Relaxed structures from a DFT study of an N vacancy near the interface of Si3N4 on the polar faces of Al0.25Ga0.75N

They can include metastable forms and reference structures, such as a clean host or a free molecule. Learned potentials proposed many of the starting structures, and made any amorphous part.

A periodic cell (Al20Ga55H21N145Si50, charge +1), relaxed in r2SCAN:
291
Lattice="11.4786 0 0 -0.4415 11.4701 0 -0.3003 -0.2072 23.7841" pbc="T T T"
H 7.227 10.347 0.02
N 10.196 1.201 0.467
N 0.041 6.634 0.539
N 9.176 4.411 0.678
N 6.984 1.99 0.783
N 3.831 2.718 0.835
N 0.746 3.524 0.841
N 6.081 5.031 0.754
N 2.12 8.907 0.84
N 10.555 9.686 0.816
N 4.303 11.095 0.783
N 1.632 0.424 0.945
N 3.095 5.812 0.943
N 8.296 7.377 0.911
N 5.236 8.051 0.906
N 7.457 10.432 1.001
Ga 8.737 2.503 1.234
Ga 10.132 7.863 1.326
Al 9.24 10.975 1.303
Ga 6.532 0.293 1.433
Ga 3.353 0.902 1.443
Al 0.397 1.683 1.353
Ga 5.685 3.199 1.399
Ga 10.949 4.878 1.4
Ga 7.828 5.577 1.434
Al 4.757 6.277 1.443
Ga 1.788 7.058 1.373
Al 0.831 10.195 1.409
Ga 2.575 4.105 1.454
Ga 6.979 8.64 1.536
Ga 3.896 9.341 1.493
N 8.777 2.531 3.249
N 9.213 10.951 3.225
N 0.345 1.768 3.269
N 10.953 4.861 3.311
N 10.089 7.854 3.289
N 0.847 10.09 3.321
N 6.515 0.224 3.378
N 3.479 0.971 3.388
N 5.65 3.339 3.357
N 2.565 4.072 3.405
N 7.811 5.561 3.361
N 4.812 6.345 3.37
N 1.725 7.127 3.372
N 6.934 8.627 3.447
N 3.885 9.337 3.42
Ga 1.67 0.46 3.912
Ga 10.081 1.257 3.931
Ga 6.985 2.033 3.93
Ga 9.187 4.303 3.945
Al 3.03 5.846 3.923
Ga 10.531 9.664 3.919
Ga 3.892 2.772 3.986
Ga 0.792 3.534 3.958
Al 6.074 5.075 3.972
Ga -0.044 6.625 3.987
Ga 8.317 7.356 3.971
Al 5.203 8.095 4.012
Al 2.124 8.872 3.991
Ga 7.442 10.448 3.964
Ga 4.331 11.159 4.032
N 1.675 0.483 5.888
N 10.074 1.25 5.886
N 6.966 1.985 5.906
N 3.88 2.777 5.933
N 0.755 3.569 5.915
N 9.231 4.326 5.901
N 6.087 5.069 5.863
N 2.981 5.87 5.857
N -0.047 6.582 5.944
N 8.313 7.379 5.914
N 5.171 8.152 5.898
N 2.146 8.876 5.897
N 10.515 9.673 5.875
N 7.4 10.475 5.92
N 4.35 11.151 5.986
Al 6.527 0.238 6.524
Ga 0.362 1.763 6.538
Ga 8.742 2.524 6.504
Ga 5.651 3.289 6.538
Ga 2.549 4.075 6.514
Al 10.961 4.826 6.514
Ga 7.851 5.579 6.502
Ga 4.757 6.346 6.522
Al 1.702 7.125 6.492
Ga 10.091 7.895 6.52
Ga 6.956 8.665 6.504
Al 3.872 9.391 6.523
Ga 0.81 10.168 6.534
Ga 9.189 10.939 6.527
Ga 3.436 0.989 6.551
N 6.511 0.248 8.433
N 8.734 2.533 8.45
N 10.965 4.82 8.415
N 7.796 5.579 8.449
N 1.701 7.14 8.393
N 3.893 9.364 8.422
N 3.401 1.035 8.516
N 0.388 1.733 8.51
N 5.61 3.328 8.51
N 2.584 4.038 8.481
N 4.802 6.352 8.497
N 10.078 7.935 8.467
N 6.917 8.65 8.459
N 0.816 10.223 8.514
N 9.183 10.942 8.481
Ga 9.175 4.338 9.027
Ga -0.068 6.63 9.011
Ga 8.292 7.384 9.013
Al 5.191 8.132 9.038
Al 1.69 0.492 9.133
Ga 10.062 1.262 9.087
Ga 6.96 2.031 9.081
Al 3.873 2.788 9.094
Ga 0.813 3.543 9.115
Al 6.077 5.075 9.077
Ga 2.99 5.844 9.074
Ga 2.125 8.911 9.118
Ga 7.401 10.439 9.071
Ga 4.285 11.171 9.059
Ga 10.525 9.719 9.162
N -0.047 6.67 10.941
N 8.325 7.401 10.93
N 5.17 8.144 10.945
N 1.653 0.51 11.046
N 10.04 1.318 11.032
N 3.875 2.803 10.998
N 9.169 4.341 10.959
N 6.078 5.073 11.015
N 2.92 5.882 11.03
N 7.395 10.442 11.038
N 4.237 11.097 11.004
N 7.016 2.023 11.057
N 0.787 3.52 11.123
N 2.136 8.889 11.128
N 10.503 9.779 11.187
Ga 10.948 4.891 11.524
Ga 4.715 6.345 11.541
Ga 6.973 8.627 11.544
Ga 6.439 0.211 11.578
Al 0.317 1.733 11.627
Al 8.769 2.599 11.569
Ga 5.642 3.258 11.618
Ga 7.856 5.646 11.602
Al 1.627 7.134 11.624
Ga 10.082 7.923 11.594
Al 3.899 9.342 11.648
Ga 3.435 1.005 11.692
Ga 9.095 11.055 11.733
Ga 2.565 4.08 11.763
Ga 0.844 10.218 11.844
H 0.211 1.444 13.199
H 3.615 1.101 13.271
N 6.092 0.055 13.414
N 8.976 2.922 13.378
N 7.034 8.25 13.426
N 10.82 5.17 13.469
N 8.078 5.751 13.537
N 1.464 7.123 13.524
N 10.057 7.774 13.489
N 4.596 6.317 13.569
N 4.057 8.721 13.62
N 5.577 3.199 13.705
N 2.902 4.26 13.657
N 9.023 -0.022 13.78
H 6.545 3.463 13.929
H -0.008 4.47 13.864
Si 9.169 4.533 13.952
Si 8.458 7.397 14.023
Si -0.158 6.797 14.137
Si 5.563 7.737 14.102
Si 4.492 4.618 14.23
Si 3.002 7.307 14.223
H 3.96 9.579 14.171
H 0.407 2.529 14.251
H 9.313 10.927 14.316
Si 5.638 1.371 14.476
Si 6.96 11.201 14.463
Si 8.875 1.697 14.562
Si 0.917 10.471 14.777
N 0.537 3.25 14.975
N 7.286 1.399 15.144
Si 2.139 3.786 15.124
N 1.611 0.634 15.342
N 10.74 10.518 15.447
N 9.223 4.225 15.609
N 3.406 2.699 15.675
N 8.547 7.881 15.711
N 4.695 0.438 15.763
N 10.132 1.71 15.769
N 5.835 7.65 15.787
N 6.626 10.176 15.763
N 4.716 4.84 15.914
N -0.352 6.731 15.874
N 3.167 7.254 15.899
Si 10.634 3.343 16.038
Si -0.03 0.672 16.074
Si 3.058 1.131 16.125
N 1.865 5.077 16.241
H 9.058 4.989 16.252
Si 7.137 8.615 16.317
N 1.409 9.696 16.553
Si 5.308 10.854 16.747
Si 9.857 7.536 16.757
Si 4.496 7.806 16.801
H 6.417 2.114 16.938
Si 4.507 3.397 16.859
Si 3.397 5.57 16.894
Si 0.485 5.654 17.018
Si -0.226 10.05 17.04
N 4.227 9.491 17.246
N 11.063 4.136 17.47
N 5.666 2.38 17.578
Si 2.574 9.256 17.641
H 6.85 5.994 17.686
N -0.022 0.174 17.798
N 2.569 1.357 17.753
N 10.384 8.858 17.78
N 9.427 6.385 17.94
N 6.82 0.099 18.027
N 3.456 4.077 18.015
N 4.165 6.647 18.033
N 7.111 8.777 18.019
H 1.901 0.69 18.12
H 8.83 2.049 18.394
N 0.65 6.689 18.449
Si 2.697 2.763 18.747
Si 7.954 5.944 18.656
Si 7.382 10.367 18.748
N 9.708 2.13 18.906
Si 10.079 3.829 18.914
Si 5.86 1.279 19.002
Si 10.438 0.619 19.222
N 8.381 4.376 19.21
Si 10.596 6.47 19.231
N 2.119 8.861 19.261
N 9.015 10.644 19.31
Si 10.147 9.269 19.468
Si 6.529 8.119 19.591
Si 4.318 6.227 19.715
N 4.952 -0.13 19.793
N 1.361 3.015 19.837
Si 1.624 7.228 19.822
N 3.895 2.255 19.874
N 10.953 4.93 19.93
N 5.466 4.861 20.04
N 7.522 6.841 20.092
N 6.426 2.428 20.244
N 2.601 5.85 20.176
N 9.922 7.747 20.152
N 4.924 7.918 20.161
N 6.663 9.753 20.185
Si 7.133 3.995 20.308
N 2.148 0.311 20.376
Si 1.155 4.634 20.483
N -0.028 9.87 20.484
Si 1.712 10.069 20.526
Si 3.782 0.726 20.631
Si 4.919 3.331 20.611
Si 4.794 9.708 20.693
Si 1.141 1.593 20.912
N 11.006 0.928 20.97
H -0.409 10.681 20.991
Si 8.719 7.359 21.316
N 0.711 7.352 21.415
H 0.16 8.209 21.363
N 3.138 9.858 21.587
Si 7.282 10.084 21.783
N 8.386 0.27 21.999
N 7.356 4.298 22.041
N 0.786 4.818 22.192
N 9.561 6.014 22.207
N 8.228 8.732 22.168
H 7.575 0.83 22.289
N 4.085 0.947 22.308
N 4.496 3.633 22.251
N 5.545 10.151 22.276
Si 9.818 1.249 22.357
N 1.669 2.284 22.404
N 10.115 3.026 22.369
H 5.475 6.132 22.376
Si -0.154 6.229 22.509
Si 8.964 4.394 22.69
Si 5.762 4.742 22.782
Si 4.059 10.837 22.823
Si 3.421 2.405 22.902
Si 0.373 3.341 22.903
H 1.902 8.682 23.603
H 10.204 9.453 23.576
H 7.941 7.335 23.684
H 4.962 7.904 23.669

A periodic cell (Al20Ga55H21N145Si50, charge +1), relaxed in r2SCAN:
291
Lattice="11.4786 0 0 -0.4415 11.4701 0 -0.3003 -0.2072 23.7841" pbc="T T T"
H 7.223 10.347 0.02
N 10.197 1.203 0.469
N 0.044 6.634 0.543
N 9.181 4.416 0.671
N 6.987 1.99 0.787
N 3.835 2.72 0.841
N 0.749 3.522 0.844
N 6.09 5.031 0.76
N 2.121 8.906 0.846
N 10.558 9.687 0.821
N 4.311 11.083 0.787
N 3.097 5.81 0.947
N 8.3 7.378 0.909
N 5.237 8.047 0.909
N 1.634 0.423 0.956
N 7.459 10.431 1
Ga 8.739 2.507 1.232
Ga 10.134 7.863 1.326
Al 9.24 10.975 1.304
Ga 6.535 0.291 1.435
Ga 3.359 0.899 1.442
Al 0.399 1.683 1.358
Ga 5.688 3.199 1.403
Ga 10.952 4.878 1.4
Ga 7.835 5.579 1.437
Al 4.76 6.274 1.447
Ga 1.789 7.056 1.378
Al 0.833 10.194 1.415
Ga 2.577 4.102 1.458
Ga 6.981 8.639 1.535
Ga 3.897 9.335 1.499
N 9.209 10.951 3.227
N 0.342 1.77 3.276
N 8.775 2.533 3.251
N 10.952 4.86 3.314
N 10.087 7.853 3.29
N 0.845 10.088 3.329
N 6.513 0.223 3.38
N 3.478 0.969 3.391
N 5.648 3.337 3.363
N 2.563 4.071 3.409
N 7.811 5.56 3.365
N 4.811 6.342 3.374
N 1.723 7.125 3.376
N 6.932 8.626 3.447
N 3.883 9.333 3.425
Ga 1.669 0.46 3.914
Ga 10.077 1.258 3.932
Ga 6.983 2.031 3.932
Ga 9.188 4.303 3.95
Al 3.028 5.843 3.928
Ga 10.527 9.662 3.92
Ga 3.889 2.771 3.99
Ga 0.791 3.536 3.965
Al 6.073 5.073 3.976
Ga -0.047 6.625 3.99
Ga 8.315 7.356 3.971
Al 5.2 8.091 4.015
Al 2.122 8.869 3.996
Ga 7.436 10.446 3.964
Ga 4.33 11.156 4.034
N 1.668 0.485 5.897
N 10.065 1.252 5.89
N 6.96 1.979 5.911
N 3.871 2.776 5.94
N 0.752 3.573 5.927
N 9.229 4.324 5.908
N 6.081 5.065 5.867
N 2.974 5.866 5.862
N -0.052 6.582 5.948
N 8.307 7.379 5.913
N 5.164 8.148 5.9
N 2.141 8.872 5.902
N 10.503 9.671 5.875
N 7.389 10.473 5.921
N 4.345 11.147 5.989
Al 6.518 0.234 6.534
Ga 0.35 1.768 6.536
Ga 8.732 2.526 6.509
Ga 5.645 3.283 6.539
Ga 2.546 4.077 6.529
Al 10.958 4.83 6.525
Ga 7.846 5.58 6.5
Ga 4.748 6.341 6.528
Al 1.698 7.119 6.5
Ga 10.084 7.891 6.524
Ga 6.948 8.662 6.505
Al 3.868 9.386 6.527
Ga 0.8 10.162 6.527
Ga 9.176 10.939 6.522
Ga 3.437 0.985 6.553
N 6.496 0.243 8.448
N 10.963 4.83 8.433
N 7.79 5.579 8.441
N 1.698 7.132 8.402
N 3.885 9.357 8.426
N 3.401 1.027 8.523
N 0.366 1.745 8.52
N 8.716 2.537 8.461
N 5.598 3.312 8.507
N 2.58 4.041 8.509
N 4.791 6.34 8.497
N 10.067 7.931 8.47
N 6.904 8.647 8.456
N 0.796 10.219 8.503
N 9.158 10.948 8.474
Ga 9.167 4.347 9.031
Ga -0.068 6.645 9.039
Ga 8.276 7.384 9.015
Al 5.181 8.116 9.048
Al 1.679 0.492 9.084
Ga 10.032 1.257 9.085
Ga 6.944 2.026 9.093
Al 3.867 2.782 9.107
Ga 0.807 3.557 9.119
Al 6.072 5.06 9.065
Ga 2.988 5.852 9.12
Ga 2.113 8.906 9.11
Ga 7.385 10.429 9.082
Ga 4.275 11.15 9.084
Ga 10.494 9.723 9.15
N 8.302 7.408 10.929
N 5.157 8.111 10.939
N 1.626 0.526 10.981
N 10.018 1.323 11.049
N 3.866 2.784 11.018
N 9.17 4.354 10.957
N 6.091 5.024 10.968
N -0.038 6.695 10.976
N 7.366 10.437 11.045
N 7.006 2.006 11.09
N 2.914 5.894 11.089
N 2.102 8.905 11.105
N 10.449 9.795 11.148
N 4.225 11.062 11.051
N 0.778 3.516 11.18
Al 0.297 1.722 11.464
Ga 10.936 4.918 11.541
Ga 6.431 0.207 11.567
Al 8.758 2.621 11.583
Ga 5.632 3.251 11.639
Ga 7.829 5.649 11.593
Ga 4.75 6.302 11.601
Ga 10.052 7.945 11.591
Ga 6.937 8.62 11.562
Ga 3.404 0.985 11.673
Al 1.638 7.172 11.697
Al 3.864 9.258 11.691
Ga 0.793 10.222 11.735
Ga 2.58 4.087 11.809
Ga 9.041 11.061 11.825
H 0.099 0.86 13.2
H 3.384 0.991 13.256
N 8.977 2.993 13.38
N 5.982 0.041 13.488
N 10.819 5.274 13.47
N 8.09 5.813 13.502
N 5.026 6.106 13.498
N 9.981 7.892 13.499
N 6.955 8.32 13.456
N 1.352 7.399 13.607
N 3.985 8.623 13.562
H 4.82 10.791 13.568
N 8.905 0.081 13.676
N 2.954 4.275 13.682
N 5.561 3.128 13.755
H 6.541 3.382 13.941
H 0.008 4.605 13.894
Si 9.16 4.61 13.949
Si 8.381 7.46 14.006
Si -0.245 6.916 14.149
Si 5.456 7.666 14.059
Si 0.443 11.164 14.079
Si 4.563 4.651 14.232
H 0.432 2.639 14.303
Si 8.847 1.686 14.473
Si 2.661 8.027 14.468
Si 6.999 11.193 14.493
Si 5.598 1.418 14.619
N 0.543 3.393 14.972
N 7.262 1.395 15.129
Si 2.195 3.826 15.14
H 9.845 10.2 15.146
N 1.44 0.795 15.281
N 10.745 10.618 15.378
N 9.208 4.344 15.611
N 10.082 1.823 15.717
N 3.354 2.587 15.7
N 8.512 7.904 15.71
N 4.665 0.398 15.819
N 5.726 7.635 15.773
N 6.615 10.174 15.781
N -0.354 6.79 15.875
Si 10.603 3.447 16.014
N 4.685 4.751 15.956
Si -0.135 0.805 16.14
N 2.857 7.947 16.139
Si 2.944 0.985 16.173
H 9.088 5.137 16.229
N 1.97 5.211 16.242
Si 7.066 8.587 16.303
Si 4.491 3.253 16.843
Si 9.858 7.606 16.751
Si 4.459 7.872 16.842
Si 5.309 10.825 16.809
N 1.608 10.288 16.922
H 6.471 2.101 16.982
Si 0.527 5.727 17.009
Si 3.462 5.351 17.076
Si -0.026 10.192 17.082
N 11.089 4.188 17.454
N 4.353 9.507 17.452
N 5.691 2.337 17.599
Si 2.62 9.198 17.564
H 6.856 6.031 17.685
N 10.485 8.957 17.688
N -0.136 0.274 17.77
N 2.51 1.352 17.786
N 9.437 6.452 17.933
N 6.887 0.104 18.042
N 3.473 3.956 18.049
N 4.131 6.624 17.994
N 7.136 8.752 18.014
H 2.127 0.57 18.293
N 0.658 6.716 18.447
H 8.789 2.106 18.466
Si 7.971 5.981 18.643
Si 7.412 10.344 18.744
Si 2.657 2.706 18.806
N 9.688 2.175 18.936
Si 10.091 3.862 18.905
Si 5.932 1.248 19.024
Si 10.402 0.653 19.238
N 8.387 4.409 19.186
Si 10.613 6.497 19.221
N 2.197 8.787 19.256
N 9.033 10.641 19.31
Si 10.194 9.295 19.408
Si 6.543 8.109 19.585
Si 4.319 6.24 19.716
N 4.999 -0.094 19.82
N 1.307 3.004 19.85
Si 1.651 7.226 19.823
N 10.958 4.958 19.926
N 3.839 2.269 19.958
N 5.459 4.869 20.024
N 7.545 6.846 20.098
N 9.939 7.787 20.119
N 6.431 2.451 20.235
N 2.602 5.818 20.158
N 4.941 7.897 20.15
N 6.679 9.739 20.181
Si 7.135 4.028 20.29
N 2.173 0.296 20.387
N 0.024 9.88 20.398
Si 1.148 4.63 20.49
Si 1.765 10.036 20.454
Si 4.919 3.337 20.611
Si 3.803 0.723 20.666
Si 4.816 9.712 20.681
Si 1.145 1.569 20.928
H -0.358 10.672 20.93
N 11.007 0.913 20.978
Si 8.748 7.383 21.301
N 0.723 7.349 21.417
H 0.179 8.21 21.353
N 3.175 9.862 21.56
Si 7.3 10.083 21.78
N 8.39 0.277 21.991
N 7.366 4.314 22.028
N 0.789 4.817 22.196
N 9.576 6.03 22.197
N 8.257 8.742 22.171
H 7.576 0.83 22.285
N 4.101 0.938 22.34
N 4.519 3.633 22.261
N 5.567 10.14 22.275
Si 9.821 1.25 22.361
N 1.678 2.278 22.411
N 10.122 3.028 22.368
H 5.481 6.132 22.38
Si -0.144 6.234 22.511
Si 8.973 4.406 22.679
Si 5.775 4.743 22.789
Si 4.08 10.823 22.826
Si 3.436 2.405 22.906
Si 0.379 3.338 22.905
H 1.898 8.68 23.608
H 10.202 9.454 23.581
H 7.946 7.331 23.681
H 4.962 7.898 23.671

A periodic cell (Al20Ga55H21N145Si50, charge +1), relaxed in HSE06:
291
Lattice="11.4786 0 0 -0.4415 11.4701 0 -0.3003 -0.2072 23.7841" pbc="T T T"
H 7.243 10.341 0.022
N 10.197 1.196 0.468
N 0.036 6.626 0.537
N 9.173 4.404 0.677
N 6.984 1.985 0.797
N 3.827 2.715 0.835
N 0.747 3.517 0.836
N 6.082 5.027 0.759
N 2.117 8.904 0.85
N 10.557 9.681 0.828
N 4.305 11.081 0.782
N 8.298 7.373 0.915
N 5.235 8.045 0.912
N 1.632 0.417 0.963
N 3.093 5.81 0.957
N 7.46 10.426 1.004
Ga 8.736 2.499 1.238
Ga 10.132 7.859 1.331
Al 9.242 10.969 1.311
Ga 6.534 0.285 1.432
Ga 3.357 0.896 1.442
Al 0.399 1.677 1.358
Ga 5.683 3.196 1.399
Ga 10.948 4.87 1.393
Ga 7.827 5.573 1.435
Al 4.756 6.272 1.45
Ga 1.784 7.055 1.375
Al 0.831 10.192 1.426
Ga 2.574 4.099 1.454
Ga 6.979 8.634 1.538
Ga 3.894 9.332 1.499
N 8.778 2.529 3.247
N 9.213 10.946 3.23
N 0.347 1.768 3.274
N 10.953 4.857 3.304
N 10.089 7.85 3.292
N 0.849 10.086 3.336
N 6.516 0.22 3.375
N 3.482 0.968 3.388
N 5.651 3.334 3.357
N 2.565 4.067 3.401
N 7.813 5.556 3.36
N 4.815 6.339 3.372
N 1.724 7.124 3.372
N 6.935 8.623 3.446
N 3.886 9.332 3.424
Ga 1.674 0.459 3.911
Ga 10.081 1.256 3.925
Ga 6.987 2.028 3.928
Ga 9.191 4.299 3.946
Al 3.032 5.841 3.917
Ga 10.531 9.657 3.923
Ga 3.893 2.771 3.985
Ga 0.793 3.537 3.957
Al 6.076 5.068 3.973
Ga -0.044 6.618 3.984
Ga 8.314 7.35 3.968
Al 5.204 8.087 4.011
Al 2.128 8.864 3.996
Ga 7.436 10.443 3.961
Ga 4.335 11.155 4.03
N 2.986 5.862 5.849
N 1.678 0.482 5.895
N 10.073 1.253 5.876
N 6.97 1.979 5.904
N 3.881 2.776 5.929
N 0.762 3.575 5.912
N 9.237 4.322 5.9
N 6.089 5.062 5.862
N -0.045 6.578 5.935
N 8.312 7.375 5.905
N 5.177 8.144 5.893
N 2.148 8.871 5.905
N 10.513 9.668 5.881
N 7.395 10.47 5.913
N 4.355 11.148 5.98
Al 6.529 0.234 6.529
Ga 3.45 0.988 6.542
Ga 0.357 1.773 6.52
Ga 8.742 2.524 6.507
Ga 5.653 3.281 6.534
Ga 2.556 4.075 6.522
Al 10.966 4.827 6.518
Ga 7.854 5.575 6.495
Ga 4.758 6.339 6.521
Al 1.706 7.107 6.482
Ga 10.089 7.879 6.51
Ga 6.958 8.66 6.501
Al 3.887 9.386 6.511
Ga 0.81 10.165 6.524
Ga 9.179 10.945 6.508
N 6.51 0.245 8.441
N 10.974 4.83 8.419
N 7.803 5.573 8.434
N 1.708 7.115 8.38
N 6.924 8.647 8.45
N 3.913 9.359 8.406
N 3.423 1.033 8.507
N 0.379 1.757 8.483
N 8.735 2.534 8.454
N 5.615 3.312 8.498
N 2.597 4.041 8.492
N 4.805 6.342 8.487
N 10.071 7.911 8.453
N 0.81 10.218 8.533
N 9.162 10.956 8.454
Al 1.694 0.538 9.05
Ga 9.183 4.343 9.026
Ga -0.056 6.635 9.036
Ga 8.28 7.372 9.019
Al 5.204 8.115 9.043
Ga 2.16 8.869 9.048
Ga 10.064 1.262 9.09
Ga 6.964 2.028 9.086
Al 3.885 2.79 9.102
Ga 0.823 3.559 9.12
Al 6.086 5.06 9.061
Ga 3.005 5.846 9.113
Ga 10.46 9.7 9.088
Ga 7.396 10.431 9.078
Ga 4.292 11.155 9.076
N 8.313 7.398 10.932
N 5.178 8.119 10.931
N 1.65 0.548 10.961
N 10.056 1.32 11.026
N 3.885 2.79 11.013
N 9.192 4.354 10.951
N 6.108 5.025 10.96
N -0.024 6.698 10.97
N 7.396 10.435 11.038
N 4.252 11.067 11.037
N 7.026 2.009 11.08
N 0.808 3.547 11.123
N 2.936 5.907 11.072
N 2.136 8.887 11.061
N 10.444 9.773 11.112
Ga 0.795 10.208 11.261
Ga 10.962 4.912 11.534
Ga 6.462 0.207 11.554
Al 0.322 1.766 11.61
Al 8.793 2.611 11.562
Ga 5.652 3.256 11.63
Ga 7.846 5.635 11.6
Ga 4.767 6.311 11.593
Ga 10.062 7.924 11.602
Ga 6.956 8.62 11.568
Ga 3.431 0.989 11.678
Al 1.651 7.162 11.726
Al 3.892 9.27 11.691
Ga 2.594 4.103 11.791
Ga 9.074 11.08 11.813
H 0.303 1.506 13.185
H 3.485 1.007 13.256
N 9.02 2.964 13.356
N 6.046 0.054 13.482
N 10.842 5.254 13.479
N 8.112 5.774 13.514
N 5.06 6.123 13.475
N 9.961 7.875 13.507
N 6.948 8.311 13.46
N 1.339 7.396 13.596
N 3.97 8.682 13.55
H 4.872 10.818 13.567
N 8.974 0.035 13.678
N 2.973 4.318 13.669
N 5.602 3.151 13.779
H 6.576 3.434 13.942
H 0.039 4.597 13.89
Si 9.197 4.57 13.944
Si 8.361 7.428 14.011
Si 5.407 7.698 14.038
Si -0.236 6.916 14.143
Si 4.575 4.696 14.232
H 0.512 2.633 14.256
Si 8.948 1.649 14.443
Si 2.502 8.361 14.46
Si 7.056 11.186 14.491
Si 5.71 1.449 14.591
H 10.109 10.121 14.939
N 0.62 3.326 15.005
N 7.357 1.391 15.117
Si 2.215 3.902 15.13
Si 1.222 10.338 15.201
N 1.676 0.598 15.33
N -0.592 10.467 15.495
N 9.259 4.251 15.598
N 10.212 1.738 15.663
N 3.409 2.726 15.694
N 8.478 7.869 15.722
N 4.736 0.486 15.803
N 5.706 7.666 15.754
N 6.624 10.192 15.789
N -0.387 6.797 15.887
Si 0.029 0.727 16.03
Si 10.672 3.378 16.008
N 4.697 4.851 15.965
Si 3.094 1.163 16.143
N 2.859 7.954 16.131
H 9.116 5.02 16.239
N 1.95 5.241 16.258
Si 7.046 8.594 16.294
Si 9.797 7.554 16.77
Si 4.447 7.904 16.81
Si 5.319 10.856 16.806
Si 4.545 3.361 16.857
N 1.369 9.982 16.926
H 6.48 2.123 16.991
Si 0.494 5.731 17.013
Si 3.439 5.413 17.074
Si -0.276 10.137 17.238
N 4.295 9.562 17.416
N -0.387 4.177 17.451
N 5.706 2.384 17.601
Si 2.593 9.088 17.576
H 6.827 6.028 17.699
N -0.136 0.274 17.77
N 2.574 1.365 17.756
N 10.296 8.892 17.8
N 9.413 6.397 17.955
N 4.107 6.679 18.006
N 7.089 8.767 18.012
N 6.861 0.129 18.052
N 3.49 4.006 18.06
H 2.112 0.589 18.202
H 8.754 2.115 18.498
N 0.621 6.729 18.455
Si 7.939 5.963 18.663
Si 7.379 10.358 18.746
Si 2.69 2.721 18.793
N 9.676 2.185 18.916
Si 10.077 3.87 18.887
Si 5.894 1.276 19.034
Si 10.388 0.669 19.23
N 8.369 4.4 19.208
Si 10.585 6.487 19.24
N 2.169 8.787 19.272
N 9 10.665 19.337
Si 10.105 9.274 19.508
Si 6.519 8.115 19.583
Si 4.301 6.254 19.716
N 4.99 -0.099 19.823
N 1.337 3.008 19.836
Si 1.617 7.222 19.831
N 3.87 2.251 19.93
N 10.951 4.945 19.924
N 5.443 4.878 20.043
N 7.511 6.843 20.103
N 2.581 5.826 20.153
N 9.909 7.75 20.18
N 4.92 7.911 20.159
N 6.663 9.741 20.184
N 6.419 2.458 20.25
Si 7.121 4.03 20.309
N 2.155 0.296 20.356
N -0.011 9.879 20.42
Si 1.142 4.63 20.481
Si 1.74 10.036 20.465
Si 4.911 3.339 20.621
Si 3.787 0.708 20.66
Si 4.8 9.72 20.68
Si 1.141 1.578 20.907
H -0.367 10.71 20.911
N 11.001 0.925 20.965
Si 8.701 7.35 21.329
N 0.701 7.338 21.418
H 0.153 8.195 21.359
N 3.155 9.879 21.556
Si 7.28 10.075 21.783
N 8.388 0.259 22.011
N 7.348 4.312 22.042
N 0.774 4.807 22.188
N 9.551 6.005 22.212
N 8.218 8.724 22.178
H 7.579 0.814 22.308
N 4.076 0.937 22.333
N 4.497 3.63 22.262
N 5.549 10.144 22.271
Si 9.817 1.24 22.368
N 1.666 2.274 22.399
N 10.108 3.015 22.375
H 5.456 6.129 22.384
Si -0.166 6.217 22.508
Si 8.958 4.388 22.692
Si 5.756 4.741 22.789
Si 4.066 10.828 22.822
Si 3.418 2.401 22.903
Si 0.365 3.329 22.899
H 1.888 8.688 23.615
H 10.213 9.456 23.59
H 7.946 7.334 23.691
H 4.96 7.89 23.677
